Calculated properties

formula & space group & case & functional & remark & result \\
\hline
bare Rh(111) substrate & - & ordered monolayer of the amine C18H39N (R-NH2 → RNH2*, R = octadecyl), 5.36 molecules per nm², 1 per cell & optB88-vdW on rev-vdW-DF2 geometries & not checked against measurements & grafting energy per molecule from the vapour onto the ungrafted surface (favourable when negative) -2.94 eV \\
AlBrI$_{3}$* → AlI$_{3}$* + Br* on D0₂₃-ZrAl$_{3}$(110), Al-terminated & - & - & harmonic transition-state theory on optB88-vdW//rev-vdW-DF2 & the same calculation in rev-vdW-DF2 missed its lab check on barriers; only an estimate, as no saddle converged; further bonds break past the saddle & log10(k$_{1}$/s⁻¹), forward step, T = 200 °C 5.9; log10(k$_{1}$/s⁻¹), forward step, T = 300 °C 7.1; log10(k$_{1}$/s⁻¹), forward step, T = 400 °C 7.9; lg(k$_{rev}$/s⁻¹) at 300 °C, site-normalised, unit coverages -2.4 \\
fluorinated In$_{2}$O$_{3}$(111) surface of the bixbyite phase at a F coverage of 3.4 nm⁻² & - & reaction In(tfac)* + 2 F* → In vacancy + InF2(tfac)(g) (tfac = trifluoroacetylacetonate) at a top In atom (originally bonded to 3 O and 3 F), 1.78 nm² cell & rev-vdW-DF2//r²SCAN+rVV10 & not checked against measurements; a state may be metastable & desorption energy of the etching product 4.90 eV \\
LiF(100) & - & ligand transfer F* + SnCl4 → Cl* + SnFCl3, which hands Cl to a top Li atom (originally bonded to 5 F), 1.18 nm² cell & HSE06-D3(BJ)//r²SCAN+rVV10 & not checked against measurements & adsorption energy before reaction (negative if bound) -0.78 eV; reaction energy at infinite separation of both reactants and products 0.53 eV \\
hydroxylated (001) surface of monoclinic HfO$_{2}$ with 7.6 bridging OH groups per nm² & - & surface Hf atom (bonded to 6 O, and to O of the adsorbate; 1.1 Å below the adsorbate-free surface's top heavy atom) beside reacted hexafluoroacetylacetone (enol) (split into C5HF6O2 (on Hf) and H (on O)), coverage 0.95 per nm² & r²SCAN on r²SCAN+rVV10 geometries & other products may be lower & net Bader charge of the hafnium atom in the ground state 2.69 e; Bader charge of Hf with the core hole (hole charge included) 2.84 e \\
the reaction Ni(acac)2(g) + 3 SiH2I2(g) → NiSi(s) + 2 SiI3OC(CH3)(CHC(CH3)(O))(g) + 3 H2(g) & - & acac: acetylacetonate & optB88-vdW//rev-vdW-DF2 & this method missed its lab check, putting depositions too far uphill & reaction energy (electronic) -2.33 eV; ΔG$_{rxn}$ (200 °C, each gas at 1 bar) -2.52 eV; ΔG$_{rxn}$ (300 °C, each gas at 1 bar) -2.55 eV; ΔG$_{rxn}$ (400 °C, each gas at 1 bar) -2.58 eV \\
H-terminated Ge(111) (one H per surface Ge atom) & - & ordered monolayer of the alkyne C6H10 (Ge-H* + R-C≡CH → Ge-CH=CHR*, R = butyl), 4.81 molecules per nm², 2 per cell & rev-vdW-DF2 & this kind of calculation missed its lab check; such tilts were far too large & avg. tail tilt vs. surface normal 41 deg \\
B_Si near the interface of SiO$_{2}$ with the polar (0001) and (000-1) faces of 4H-SiC & - & 1.5 Å into the amorphous SiO2 from interface 2, the C face, (000-1), of 4H-SiC against SiO2, at a site bonded to 1 C + 3 O & HISS & one site in one model; the same calculation in HSE06 missed its lab check & E$_{t}$ − E$_{v}$ (+1/0), 4H-SiC 0.44 eV; E$_{t}$ − E$_{v}$ (0/-1), 4H-SiC 1.54 eV \\
diamond cubic silicon & - & Pt–Sn complex (Pt$_{\mathrm{Si}}$–Sn$_{\mathrm{Si}}$), in its lowest form at each charge & DFT-HSE06 & - & relaxation volume at charge -1, Fermi level at the top of the valence band 9.8 Å^3; charge-state -1 relaxation volume, Fermi level pinned to the conduction band edge 12.6 Å^3; biaxial strain coefficient of the defect formation energy ((001) plane, tensile positive), lowest value over all orientations, charge state -1, Fermi energy at the valence-band edge -134 meV/%; maximum dE_f/dε over defect orientations for biaxial tensile strain in the (001) plane, q = -1, E$_{F}$ at the VBM -46 meV/%; strain derivative of the defect formation energy for uniaxial stress along [110] (tensile strain positive), charge state -1, E$_{F}$ at the VBM, minimum over defect orientations -134 meV/%; max. dE_f/dε over orientations (uniaxial stress ∥ [110], tensile ε > 0, q = -1, E$_{F}$ = E$_{VBM}$) 9 meV/% \\
amorphous In-Zn oxide (In:Zn = 1:3) & - & metal with a share of the trapped electrons at interstitial H (charge -1; with two electrons trapped on metals) & LAK ΔSCF on r²SCAN geometries & not checked against measurements; a learned potential made the glass; without the cell's charged background, about 0.2 eV higher per unit of positive charge; most sites may ionize in a larger cell; most sites include a lasting rearrangement of the glass; most sites are probably less stable than at charge +1 & average In 3d binding energy shift for 25 sites occupied by In, with respect to the In average in the defect-free film -0.56 eV; min. ΔBE(In 3d) (25 In sites, vs. mean In BE of the defect-free film) -0.96 eV; highest indium 3d binding-energy shift among the 25 sites occupied by indium, with that element's mean in the defect-free film taken as zero -0.20 eV; average In 3d chemical shift for indium bonded to 3 O (7 sites, relative to the mean indium binding energy in the defect-free film) -0.59 eV; average In 3d chemical shift for indium bonded to 4 O (15 sites, relative to the mean indium binding energy in the defect-free film) -0.58 eV; average In 3d chemical shift for indium bonded to 5 O (3 sites, relative to the mean indium binding energy in the defect-free film) -0.40 eV \\
hafnium disilicide (HfSi$_{2}$) & Cmcm & free-standing 3.89 nm thick (010) film, 26 atomic layers, both faces Si-terminated and cut 2.10 Å above the next Hf layer, 300 K, current along [001], by projection on atomic spheres & DFT-r2SCAN & - & ballistic conductance projected onto layer 13 from the top (Si), normalised to the total 1.1 % \\
gaseous TiCl3(OAc) & - & name: (acetato)trichlorotitanium & G0W0@ωB97X-D3(BJ)//ωB97X-D3(BJ) & not checked against measurements & binding energy of occupied level 1, counted from the highest, with levels of like energy grouped 11.3 eV; binding energy of occupied level 2, counted from the highest, with levels of like energy grouped 11.4 eV; binding energy of occupied level 3, counted from the highest, with levels of like energy grouped 11.9 eV; binding energy of occupied level 4, counted from the highest, with levels of like energy grouped 12.1 eV; binding energy of occupied level 5, counted from the highest, with levels of like energy grouped 12.4 eV; binding energy of occupied level 6, counted from the highest, with levels of like energy grouped 12.7 eV \\